Calculated properties

- α-AlF3(01-12) with one added AlF3 unit, reaction Al(NH2)* + F* + NH3(g) → Al(NH2)2* + HF(g) at the added Al atom (originally bonded to 5 F), 1.92 nm² cell: ωB97M-V//r2SCAN+rVV10 (remark: not checked against measurements) ligand-uptake reaction energy 0.40 eV